{"formula": "alpha-Ge", "case": "pair made of substitutional nitrogen and substitutional sulfur, at the measured lattice, charge +1", "xc": "DFT-r2SCAN", "mean Bader charge on 3 Ge atoms at 2.7 Å from the defect centre [e]": 0.51, "mean Bader charge on 3 Ge atoms at 3.3 Å from the defect centre [e]": 0.25, "mean Bader charge on 5 Ge atoms at 4.0 Å from the defect centre [e]": 0.00, "mean Bader charge on 3 Ge atoms at 4.9 Å from the defect centre [e]": -0.01}